Simulation summary

When CdSnGe₂O₆(001) (No. 15) (d_slab = 7.9 Å) is calculated with DFT (r2SCAN), the ionization potential is 5.47 eV.
We ran hybrid DFT (HSE06) on Sc₂TiAs₃(110) (No. 139) (d_slab = 5.3 Å) and found that its calculated band gap is 0.00 eV.
When cerium replacing calcium (Ce_Ca) in davemaoite (calcium metasilicate) (No. 221) (1 out of 8) is calculated with DFT (PBEsol), the calculated widest gap near the Fermi level is 3.653 eV and the calculated gap between filled and empty levels is 0.000 eV.
When Cr₂FeAl (No. 216) is calculated with DFT (PBEsol) (remark: doubtful), the lowest optical phonon at the zone centre (negative if imaginary) is 183.6 cm⁻¹.
We ran BEEF-vdW on chlorine replacing selenium (Cl_Se) (site 4 of 5) in Ga₇AlTe₃Se₅ (No. 156) (Cl doping level: 6.67%) (remark: doubtful) and found that its net spin moment of the cell is 0.362 μB and its largest spin moment on one atom is 0.029 μB.
When BaScAuS₃(010) (No. 11) (d_slab = 9.8 Å) is calculated with hybrid DFT (HSE06), the electron affinity is 3.47 eV.
When Zr substituting for Ga in beta-GaS (P63/mmc) (1 in 16) is calculated with r²SCAN+rVV10, the net spin moment of the cell is 1 μB and the largest spin moment on one atom is 0.479 μB.
When Zr₂AlC(11-20) (No. 166) (d_slab = 8.2 Å) is calculated with DFT (r2SCAN), the density of states within about 0.2 eV of the Fermi level is 0.674 states/eV per atom.
We ran DFT (LDA) on the (010) surface of Ti13Ni2 (P-1) (12.8 Å film) and found that its work function is 3.34 eV.
When a neutral sulfur vacancy (V_S) (site 2 of 3) in La₃CrAlS₇ (No. 173) (24-atom supercell) is calculated with hybrid DFT (HSE06) (remark: doubtful), the calculated widest gap near the Fermi level is 0.759 eV.
When Ti₂RuB₂(100) (No. 127) (d_slab = 11.6 Å) is calculated with DFT (LDA), the density of states within about 0.2 eV of the Fermi level is 0.623 states/eV per atom.
We ran DFT (PBEsol) on arsenic replacing selenium (As_Se) (2-fold site) in Ga₅P₃Se₃ (No. 6) (1 out of 9) and found that its substitution energy is 1.41 eV.